First-principles data

| compound | space group | system | method | remark | result |
|---|---|---|---|---|---|
| Al2In2NAs3 | P3m1, no. 156 | cell parameters taken from In2Ga2NAs3 | PBEsol | - | near-Fermi-level density of states (DOS, window half-width ≈ 0.2 eV) 0.114 states/eV per atom |
| NbHfS2Te2 | P3m1, no. 156 | - | LDA | - | near-Fermi-level density of states (DOS, window half-width ≈ 0.2 eV) 0.621 states/eV per atom |
| PtPd5 | P-62m, no. 189 | - | r2SCAN-L | - | near-Fermi-level density of states (DOS, window half-width ≈ 0.2 eV) 2.315 states/eV per atom |
| Co5PdMn2 | R3m | - | PBEsol | - | near-Fermi-level density of states (DOS, window half-width ≈ 0.2 eV) 1.193 states/eV per atom; spin polarisation of the electronic states near the Fermi level -43.65 %; highest spin moment of any atom 1.701 Bohr magnetons |
| TiWSr2O6 | C2/m, no. 12 | -0.8% [100] uniaxial strain | optB88-vdW | - | near-Fermi-level density of states (DOS, window half-width ≈ 0.2 eV) 0.282 states/eV per atom |
| C54 TiGe2 | Fddd | -0.5% biaxial strain in the (010) plane | r2SCAN+SOC | - | near-Fermi-level density of states (DOS, window half-width ≈ 0.2 eV) 0.330 states/eV per atom; E(ε) − E(0) 0.880 meV/atom; average in-plane stress (σ_xx + σ_yy)/2 (tensile > 0) -1.869 GPa |
| PtFe2 | C2/m, no. 12 | P = 6 GPa | r2SCAN | - | near-Fermi-level density of states (DOS, window half-width ≈ 0.2 eV) 0.623 states/eV per atom; spin polarisation of the electronic states near the Fermi level -55.65 %; highest spin moment of any atom 3.023 Bohr magnetons |
| Al3Ru2 | I4/mmm, no. 139 | -1% biaxial strain parallel to (001) | PBEsol | - | near-Fermi-level density of states (DOS, window half-width ≈ 0.2 eV) 0.285 states/eV per atom; E(ε) − E(0) 3.295 meV/atom; average in-plane stress (σ_xx + σ_yy)/2 (tensile > 0) -3.822 GPa |
| SnPtZn2 | Cmc21, no. 36 | - | LDA | - | near-Fermi-level density of states (DOS, window half-width ≈ 0.2 eV) 0.331 states/eV per atom |
| Pd6CrY | P4/mmm, no. 123 | - | HSE12s | not the ground state | near-Fermi-level density of states (DOS, window half-width ≈ 0.2 eV) 0.500 states/eV per atom; spin polarisation of the electronic states near the Fermi level 1.41 %; highest spin moment of any atom 3.629 Bohr magnetons |
| BaPd2Zn | Pmmn | - | r2SCAN | doubtful | near-Fermi-level density of states (DOS, window half-width ≈ 0.2 eV) 0.388 states/eV per atom |
| tetragonal RuTa | - | P = 12 GPa | BLYP | - | near-Fermi-level density of states (DOS, window half-width ≈ 0.2 eV) 1.056 states/eV per atom; average band velocity magnitude at E_F 4.819 10⁵ m/s |
| SnRu4Nb3 | R-3m, no. 166 | - | HSE03 | doubtful: the average over energy may be far from the value at the Fermi level itself, and can even change the other way | near-Fermi-level density of states (DOS, window half-width ≈ 0.2 eV) 0.943 states/eV per atom |
| InAu3Mn | P21/m, no. 11 | - | HISS | - | near-Fermi-level density of states (DOS, window half-width ≈ 0.2 eV) 0.234 states/eV per atom; spin polarisation of the electronic states near the Fermi level -10.76 %; highest spin moment of any atom 4.591 Bohr magnetons |
| MnCo7 | Fm-3m | -1% biaxial strain in the (110) plane | PBEsol | - | near-Fermi-level density of states (DOS, window half-width ≈ 0.2 eV) 1.389 states/eV per atom; spin polarisation of the electronic states near the Fermi level -25.21 %; highest spin moment of any atom 1.951 Bohr magnetons; E(ε) − E(0) 2.557 meV/atom |
| SnCuSb2 | I-42d, no. 122 | - | LAK | - | near-Fermi-level density of states (DOS, window half-width ≈ 0.2 eV) 0.514 states/eV per atom |